DFT results

r²SCAN run on (V_O + H) complex near the SiO2/Si0.5Ge0.5(001) interface with Si0.5Ge0.5 coherently strained to Si, depth in Si0.5Ge0.5 = 0.3 Å, relative to interface 1 (remark: one site in one model; the same calculation in HSE06 missed its lab check) finished: +1/0 CTL relative to the Si0.5Ge0.5 VBM = 0.12 eV, 0/-1 CTL relative to the Si0.5Ge0.5 VBM = 0.18 eV
r2SCAN+rVV10//rev-vdW-DF2 run on the reaction Al(CH3CH(CH2)CH3)3* + Ni(tmeda)Cl2* → Al(CH3CH(CH2)CH3)3Cl* + Ni(tmeda)Cl* on Al-terminated Ni2Al3(10-11), tmeda: tetramethylethylenediamine (remark: the same calculation in rev-vdW-DF2 missed its lab check; the barrier may be far too high, as the path may not begin at the reactant's lowest pose; only an estimate, as no saddle converged) finished: activation energy E_a (reference: reactants adsorbed separately) = 0.55 eV
r2SCAN+rVV10 on rev-vdW-DF2 geometries run on clean Ta(110), ordered monolayer of the carboxylic acid C12H24O2 (R-COOH → RCOO* + ½ H2, R = undecyl), Γ = 5.21 molecules nm⁻², 2/cell (remark: not checked against measurements; a carboxylate has bent over, and binds through its carbon too) finished: energy change per molecule on reaction of the gas with the uncoated surface (negative if energy is released) = -4.35 eV
r²SCAN run on near-interface Ti_Si centre in HfO2/SiO2/Si0.75Ge0.25(001) with Si0.75Ge0.25 strained to Si, 3.2 Å inside Si0.75Ge0.25 from interface 1, the top Si0.75Ge0.25 (001) surface capped by SiO2 (remark: one site in one model; shallow levels aren't counted) finished: stable charge state at the VBM of Si0.75Ge0.25 = 0.00 e, q(E_F = E_CBM), Si0.75Ge0.25 = -1 e
HSE06-D3(BJ)//r2SCAN+rVV10 run on bare zinc-blende ZnS(110), etch step *ZnCl + HCl(g) → *ZnCl-Cl + H (on 1 S) (HCl splitting its H-Cl bond; once the site has reacted with 1 HCl), 1.22 nm² cell (remark: not checked against measurements; a barrierless path may exist; a higher saddle may lie on the way; the saddle covers only a later part of the step; the saddle covers only part of the step) finished: transition-state energy relative to the final state, E_TS − E_FS = 0.06 eV
r2SCAN+rVV10 run on cubic zinc-blende Zn0.67Mg0.33O with Ga substituted on 4.17% of the cation sites and 2.08% of the cation sites left vacant for charge compensation, no applied stress, one SQS realization with cell contents Zn29Mg16Ga2O48 finished: O effective coordination number = 3.9, d_mean(O), bond length = 1.958 Å
HSE06 run on hexagonal La2O3 (space group P-3m1), Ru on La's site (remark: a further charge may be stable) finished: highest stable charge state = 3 e
r2SCAN+rVV10 run on Mo self-adatom at a close-packed step on Mo(110), Cu impurities filling alternate edge positions (remark: this method missed its lab check on barriers; the adatom is metastable, as it's lower once it enters or rearranges the surface; the slab's magnetism may be an artefact; the added element's arrangement is assumed) finished: push-out barrier for step descent, from the upper edge = 0.411 eV, E_ES (exchange), descent saddle relative to terrace saddle = 0.345 eV